First-principles data

Ru [Fm-3m, #225]; rSCAN; density of states N(E) averaged over approximately EF ± 0.2 eV: 1.049 states/eV per atom; average band velocity magnitude at EF: 7.085 10⁵ m/s; Hill shear modulus: 192.6 GPa; modulus of elasticity (Hill average): 484.4 GPa; stiffness matrix element C11: 502.9 GPa; stiffness matrix element C12: 247.7 GPa; vs experiment: Ru (P63/mmc): shear modulus = 172 GPa, Young's modulus = 414 GPa (annealed)
NbMoN2 [P-3m1, #164], under uniaxial strain of -3% in the [0001] direction; r2SCAN; density of states N(E) averaged over approximately EF ± 0.2 eV: 0.383 states/eV per atom; average band velocity magnitude at EF: 6.121 10⁵ m/s; uniaxial stress σ (positive in tension): -21.57 GPa
SmPd2Ga2 [I4/mmm, #139]; r2SCAN; density of states N(E) averaged over approximately EF ± 0.2 eV: 1.294 states/eV per atom; degree of spin polarisation around EF: 53.36 %; largest atomic spin magnetic moment: 5.373 μB
hcp Pd; PBE; density of states N(E) averaged over approximately EF ± 0.2 eV: 2.394 states/eV per atom; average band velocity magnitude at EF: 2.379 10⁵ m/s; Hill shear modulus: 34.65 GPa; modulus of elasticity (Hill average): 97.28 GPa; stiffness matrix element C11: 227.2 GPa; stiffness matrix element C12: 162.9 GPa; vs experiment: Pd (fcc, Fm-3m): shear modulus = 43.6 GPa (298 K, annealed), Young's modulus = 121 GPa (293 K, dynamic)
Pt2PdNiSi4 [Pm], -1% biaxial strain in the (100) plane; PBEsol; density of states N(E) averaged over approximately EF ± 0.2 eV: 0.267 states/eV per atom; total energy per atom referenced to zero strain: 2.552 meV atom⁻¹; mean in-plane normal stress in the tension-positive convention: -2.893 GPa
ε-TaN [P-62m, #189]; PBE; density of states N(E) averaged over approximately EF ± 0.2 eV: 0.099 states/eV per atom; Hill shear modulus: 182.0 GPa; modulus of elasticity (Hill average): 456.0 GPa; stiffness matrix element C11: 523.9 GPa; stiffness matrix element C12: 207.7 GPa; stiffness matrix element C13: 163.2 GPa; vs experiment: Young's modulus = 575.65 GPa (ε, 293 K)
rhombohedral Sb, at a pressure of 6 GPa; PBE+SOC (remark: doubtful); density of states N(E) averaged over approximately EF ± 0.2 eV: 0.209 states/eV per atom
NbCo3 [Pm-3m, #221], fixed NbRu3 cell; SCAN; density of states N(E) averaged over approximately EF ± 0.2 eV: 0.874 states/eV per atom; average band velocity magnitude at EF: 2.220 10⁵ m/s; degree of spin polarisation around EF: 8.92 %; largest atomic spin magnetic moment: 1.253 μB
SnCdGe2Sb4 [Cm, #8]; WC; density of states N(E) averaged over approximately EF ± 0.2 eV: 0.387 states/eV per atom
GeSiCSn [Pmm2, #25]; LDA; density of states N(E) averaged over approximately EF ± 0.2 eV: 0.274 states/eV per atom; average band velocity magnitude at EF: 8.225 10⁵ m/s
Fe4CoPtNi2 [P4/mmm, #123]; PBE; density of states N(E) averaged over approximately EF ± 0.2 eV: 0.897 states/eV per atom; degree of spin polarisation around EF: -28.22 %; largest atomic spin magnetic moment: 2.635 μB
RuCoNiSi6 [P3m1], +0.75% biaxial strain in the (0001) plane; r2SCAN+rVV10; density of states N(E) averaged over approximately EF ± 0.2 eV: 0.294 states/eV per atom
eta-AuSn4 [Ccce], +1% biaxial strain in the (001) plane, other dimensions held; WC; density of states N(E) averaged over approximately EF ± 0.2 eV: 0.469 states/eV per atom
CoCu2Ni [Cm, #8], fixed CoPt2Ni cell; PBE; density of states N(E) averaged over approximately EF ± 0.2 eV: 1.085 states/eV per atom; average band velocity magnitude at EF: 2.357 10⁵ m/s; degree of spin polarisation around EF: -64.10 %; largest atomic spin magnetic moment: 1.777 μB
CdSnPAs [R3m, #160], under uniaxial strain of -1.6% in the [0001] direction; PBE+D3; density of states N(E) averaged over approximately EF ± 0.2 eV: 0.230 states/eV per atom; average band velocity magnitude at EF: 3.536 10⁵ m/s; total energy per atom referenced to zero strain: 1.603 meV atom⁻¹; uniaxial stress σ (positive in tension): -1.188 GPa
cubic BaNbO3, (001)-plane biaxial strain: -1%; AM05; density of states N(E) averaged over approximately EF ± 0.2 eV: 0.238 states/eV per atom
1T-PdTe2, (0001)-plane biaxial strain: +3.6%; PBEsol; density of states N(E) averaged over approximately EF ± 0.2 eV: 0.488 states/eV per atom; average band velocity magnitude at EF: 6.327 10⁵ m/s; total energy per atom referenced to zero strain: 22.43 meV atom⁻¹; mean in-plane normal stress in the tension-positive convention: 4.072 GPa
MoRuN [I-4m2, #119], at a pressure of 8 GPa; r2SCAN; density of states N(E) averaged over approximately EF ± 0.2 eV: 0.775 states/eV per atom
MnVN2Br2 [P-6m2, #187], (0001)-plane biaxial strain: -0.75%; r2SCAN; density of states N(E) averaged over approximately EF ± 0.2 eV: 0.339 states/eV per atom; degree of spin polarisation around EF: 71.76 %; largest atomic spin magnetic moment: 4.370 μB
TaCoW2 [F-43m, #216]; PBEsol (remark: not the ground state); density of states N(E) averaged over approximately EF ± 0.2 eV: 0.800 states/eV per atom; average band velocity magnitude at EF: 2.822 10⁵ m/s; degree of spin polarisation around EF: 4.34 %; Hill shear modulus: 96.48 GPa; modulus of elasticity (Hill average): 257.8 GPa; stiffness matrix element C11: 360.8 GPa
CoPtCu [I4mm], on the lattice of CoNiCu; LAK; density of states N(E) averaged over approximately EF ± 0.2 eV: 0.554 states/eV per atom; average band velocity magnitude at EF: 5.059 10⁵ m/s; degree of spin polarisation around EF: -45.78 %; largest atomic spin magnetic moment: 1.999 μB
CuInF4 [Cmmm], +1.8% shear strain between [010] and [100]; PBE (remark: doubtful); density of states N(E) averaged over approximately EF ± 0.2 eV: 0.251 states/eV per atom; degree of spin polarisation around EF: -73.39 %
HfTaSe4, atomically thin sheet, ε_biax = +3% in plane; r2SCAN; density of states N(E) averaged over approximately EF ± 0.2 eV: 0.451 states/eV per atom; total energy per atom referenced to zero strain: 19.91 meV atom⁻¹; average in-plane stress σ2D (+ tensile, − compressive): 2.568 N/m
Li3Au5 [P3m1, #156]; PBE; density of states N(E) averaged over approximately EF ± 0.2 eV: 0.329 states/eV per atom
IrAg [P-6m2, #187], fixed CoAg cell; SCAN; density of states N(E) averaged over approximately EF ± 0.2 eV: 1.082 states/eV per atom; largest atomic spin magnetic moment: 0.001 μB
Ni3Hg2Ga [P4/mmm, #123]; PBEsol; density of states N(E) averaged over approximately EF ± 0.2 eV: 0.519 states/eV per atom
NiAs-type CrTe; PBE; density of states N(E) averaged over approximately EF ± 0.2 eV: 0.532 states/eV per atom; average band velocity magnitude at EF: 3.798 10⁵ m/s; degree of spin polarisation around EF: 43.63 %; largest atomic spin magnetic moment: 3.620 μB; vs experiment: ordered moment = 2.45 μB (NiAs type, for Cr)
CuAlSe2 [Amm2, #38], (001)-plane biaxial strain: +2%; PW91; density of states N(E) averaged over approximately EF ± 0.2 eV: 0.224 states/eV per atom; average band velocity magnitude at EF: 7.918 10⁵ m/s
Ti2MoPtSi4 [Pm, #6], at a pressure of 16 GPa; PBEsol; density of states N(E) averaged over approximately EF ± 0.2 eV: 0.603 states/eV per atom
CoGa [Pm-3m, #221], fixed CoFe cell; r2SCAN; density of states N(E) averaged over approximately EF ± 0.2 eV: 0.457 states/eV per atom; average band velocity magnitude at EF: 3.630 10⁵ m/s; degree of spin polarisation around EF: 58.46 %; largest atomic spin magnetic moment: 0.242 μB
Re2CuAl [Pmmm, #47]; PBE; density of states N(E) averaged over approximately EF ± 0.2 eV: 0.871 states/eV per atom; average band velocity magnitude at EF: 4.562 10⁵ m/s
ordered Sn0.5Ge0.5 [Pmm2, #25], under uniaxial strain of -3% in the [010] direction; LDA+SOC; density of states N(E) averaged over approximately EF ± 0.2 eV: 0.110 states/eV per atom